DFT results

| formula | space group | system | theory | remark | result |
|---|---|---|---|---|---|
| Pb3Sn2Se4Te | Cm, monoclinic | In_Pb (site 1 of 3), 1 out of 9 | HSE06 | - | theoretical HOMO-LUMO energy gap ΔEHL 0.000 eV |
| PdSnS | Pca2_1, orthorhombic | - | PBEsol | - | theoretical HOMO-LUMO energy gap ΔEHL 0.024 eV |
| Al2O3 (aluminium oxide) | P2_1/c, monoclinic | P_O (site 1 of 3), doped with 4.17% phosphorus | evGW0@r2SCAN | - | theoretical HOMO-LUMO energy gap ΔEHL 2.153 eV |
| Al5NAs3Sb | P1, triclinic | - | HSE06 | - | theoretical HOMO-LUMO energy gap ΔEHL 0.000 eV; theoretical max. energy gap near EF 0.228 eV |
| Sr2MnZnO2S2 | Cm | Ga substituting for Zn, 1 in 4 | HSE06 | - | theoretical HOMO-LUMO energy gap ΔEHL 0.000 eV |
| gurimite (barium orthovanadate) | - | As_O (5-fold site), 1 out of 16 | DD-r2SCANH | - | theoretical HOMO-LUMO energy gap ΔEHL 2.340 eV; total magnetic moment per cell 1 Bohr magnetons; maximum atom-resolved spin moment 0.412 Bohr magnetons |
| CaIrO3-type magnesium metagermanate | - | P_Mg, 1 out of 6 | HSE06 | - | theoretical HOMO-LUMO energy gap ΔEHL 1.223 eV; total magnetic moment per cell 1 Bohr magnetons; maximum atom-resolved spin moment 0.367 Bohr magnetons |
| ScAuOSe | P21 | neutral Au vacancy (2-fold site), 32-atom cell | r2SCAN+D3(BJ)-ATM | - | theoretical HOMO-LUMO energy gap ΔEHL 0.000 eV |
| AgAlO2 (silver aluminum oxide) | Pna2_1, orthorhombic | Cu_Ag, 1 out of 8 | r2SCAN | - | theoretical HOMO-LUMO energy gap ΔEHL 0.310 eV |
| CuZnF5 | C2/c, monoclinic | O_F (site 1 of 3), 1 out of 20 | B3LYP | not the ground state | theoretical HOMO-LUMO energy gap ΔEHL 2.278 eV; total magnetic moment per cell 9 Bohr magnetons; maximum atom-resolved spin moment 1.282 Bohr magnetons |
| HfTiS3Se | P-1 | V substituting for Hf (site 1 of 2), 1 in 4 | HSE06+D3(BJ) | doubtful: the moment doesn't fit the electron count, so bands are partly filled on this k-mesh | theoretical HOMO-LUMO energy gap ΔEHL 0.000 eV; total magnetic moment per cell 1.5 Bohr magnetons; maximum atom-resolved spin moment 1.544 Bohr magnetons |
| Nb3Se5 | P1 | - | PBEsol | - | theoretical HOMO-LUMO energy gap ΔEHL 0.000 eV |
| AuCoS2 | R-3m, rhombohedral | - | PBEsol | - | theoretical HOMO-LUMO energy gap ΔEHL 0.155 eV |
| Ga5AlPSb5 | P1, triclinic | V_Sb^× (site 3 of 5), supercell size: 24 atoms | HSE06 | - | theoretical HOMO-LUMO energy gap ΔEHL 0.000 eV |
| InGa3S4 | R3m, rhombohedral | In_S^× (site 2 of 4), supercell size: 32 atoms | r2SCAN | - | theoretical HOMO-LUMO energy gap ΔEHL 0.000 eV |
| Sr3Bi2 (tristrontium dibismuthide) | R-3, rhombohedral | - | r2SCAN+D4 | - | theoretical HOMO-LUMO energy gap ΔEHL 0.058 eV |
| In4Ga2AlAs7 | Cm, monoclinic | - | LDA | - | theoretical HOMO-LUMO energy gap ΔEHL 0.000 eV |
| Rh2BiTe3 | P-3, trigonal | - | optPBE-vdW | - | theoretical HOMO-LUMO energy gap ΔEHL 0.000 eV |
| La3AlO6 | Cmc2_1, orthorhombic | P_O (site 3 of 4), 1 out of 24 | DD-RSH-CAM | - | theoretical HOMO-LUMO energy gap ΔEHL 2.690 eV; total magnetic moment per cell 1 Bohr magnetons; maximum atom-resolved spin moment 0.424 Bohr magnetons |
| Ga2B4As3Sb3 | P3m1, trigonal | - | LDA | - | theoretical HOMO-LUMO energy gap ΔEHL 0.187 eV; theoretical max. energy gap near EF 0.255 eV |
| MgP2 | Pna21 | neutral P vacancy (site 2 of 2), 48-atom cell | LDA | - | theoretical HOMO-LUMO energy gap ΔEHL 0.095 eV |
| Cu2Ga2Se3Te | C2, monoclinic | Hg_Ga, doped with 25% mercury | LDA | - | theoretical HOMO-LUMO energy gap ΔEHL 0.000 eV |
| CsBi2Br7 | P-1 | neutral Br interstitial, 40-atom cell | r2SCAN+rVV10 | - | theoretical HOMO-LUMO energy gap ΔEHL 1.101 eV |
| MgNi2IrO6 | R3, rhombohedral | - | r2SCAN+rVV10 | doubtful | theoretical HOMO-LUMO energy gap ΔEHL 0.033 eV |
| Si15Cl | Cm, monoclinic | middle dopant pair | B3PW91 | doubtful: the step to a band edge, which was taken from another method's bands, may not hold here | theoretical HOMO-LUMO energy gap ΔEHL 0.000 eV |
| ZrTi2SnS8 | P3m1, trigonal | As_S (site 2 of 8), 1 out of 24 | HSE06+D3(BJ) | - | theoretical HOMO-LUMO energy gap ΔEHL 0.000 eV |
| SiGe | Imm2, orthorhombic | Sn_Ge (next to 4 Si), 1 out of 16 | GFN1-xTB (tight binding) | - | theoretical HOMO-LUMO energy gap ΔEHL 0.117 eV |
| Sr3Mg2Cu2As4 | P-3m1, trigonal | In_Mg, 1 out of 8 | r2SCAN+SOC | - | theoretical HOMO-LUMO energy gap ΔEHL 0.000 eV |
| In2AlPAs2 | P3m1 | Ge substituting for As (site 3 of 4), 1 in 16 | TPSSh | - | theoretical HOMO-LUMO energy gap ΔEHL 0.000 eV |
| β-arsenic(III) telluride | R-3m, rhombohedral | Rh_Te (6-fold site), 1 out of 21 | r2SCAN+D3(BJ) | - | theoretical HOMO-LUMO energy gap ΔEHL 0.000 eV |
| Ga2Al5P4Sb3 | R3m, rhombohedral | Sn_Al (site 1 of 5), doped with 20% tin | r2SCAN | - | theoretical HOMO-LUMO energy gap ΔEHL 0.000 eV |
| Bi2Sb2Te3 | R-3m, rhombohedral | As_Bi, 1 out of 8 | HISS | - | theoretical HOMO-LUMO energy gap ΔEHL 0.069 eV |